Simulation summary

The reaction C4H10O3P* + H2O → BuPO3H2 + OH* at a full inhibitor layer of butylphosphonic acid (bound by BuPO3H2 + OH* → PC4H10O3* + H2O; 4.5 per nm²) on hydroxylated monoclinic ZrO2 (-111) surface with a bridging OH density of 4.5 nm⁻² (at a gas pressure of 10 Pa, in a 1.33 nm² simulation cell) was studied in transition-state theory on rev-vdW-DF2//r2SCAN+rVV10 (remark: r2SCAN+rVV10 missed its lab check on layers' densities and losses; other bonds change too; the reference surface relaxed to a lower form), where its Arrhenius desorption energy E_des of the gaseous product, T = 250 °C equals 1.26 eV and its common logarithm of k_des in s⁻¹ for the volatile product at 250 °C equals 8.7.

gaseous Rh(OAc)⁺ (doublet, cation of: (acetato)rhodium) was studied in ωB97X-D3(BJ), where its Rh(center)–O(ligand) distance equals 1.965 Å and its O–Rh–O angle equals 66 deg.

Within HISS, interstitial Cl in loosely packed, low-density amorphous InGaZnO4 (5.53 g/cm³) (site where it sits as a chloride ion in charge state -1, Cl bonded to Ga at 2.37 Å and Zn at 2.43 Å, E_F at the CBM, relative to ½Cl2) (remark: a learned potential made the glass; not checked against measurements; one site in one model) is found to have an E_f (q = -1) of -1.32 eV.

Within scalar-relativistic LDA, an isolated pair of neutral B and Mo atoms (lowest electronic state found, classical scattering by the repulsive part of the potential, by centre-of-mass energy) (remark: not checked against measurements) is found to have a momentum-transport cross section for collisions at 100 eV of 2.30 Å², a momentum-transport cross section for collisions at 300 eV of 1.33 Å², a momentum-transport cross section for collisions at 1000 eV of 0.606 Å² and a momentum-transport cross section for collisions at 3000 eV of 0.259 Å².

a free-standing (111) film of 5 cation layers cut from polar orthorhombic (Pca21) Hf0.5Zr0.5O2 (polar axis c, Hf and Zr in alternate planes, with 2 × (F⁻ added on the positive face and O replaced by F on the negative face) per 45 Å² cell) was studied in r2SCAN+rVV10 (remark: not checked against measurements; it may have no barrier to the lower form; only metastable), where its avg. F bond length (F CN = 2, negative polar face) equals 2.17 Å, its mean QTAIM charge of F coordinated by 2 cations at the negative-polarization surface equals -0.78 e, its avg. F bond length (F CN = 3, negative polar face) equals 2.26 Å, its mean QTAIM charge of F coordinated by 3 cations at the negative-polarization surface equals -0.81 e, its avg. O bond length (O CN = 2, negative polar face) equals 1.98 Å and its mean QTAIM charge of O coordinated by 2 cations at the negative-polarization surface equals -1.25 e.

the reaction ZrF2(NH2)(g) + e⁻ → ZrF(NH2)⁻(g) + F(g) was studied in PBE0-D3(BJ)//ωB97X-D3(BJ) (remark: not checked against measurements), where its thermodynamic threshold energy at 0 K equals 6.22 eV.

the gas-phase dissociative electron attachment e⁻ + AuCl(PMe3) → Au(PMe3)⁻ (as loosely held pieces) + Cl was studied in r2SCAN-D4//ωB97X-D3(BJ) (remark: not checked against measurements), where its thermodynamic threshold energy at 0 K equals 3.64 eV.

the CHCHCHC adsorbate on Co(0001) was studied in optB88-vdW//rev-vdW-DF2 (remark: the same calculation in rev-vdW-DF2 missed its lab check), where its reaction energy of formation from gaseous CH4 and gaseous H2 equals 4.29 eV.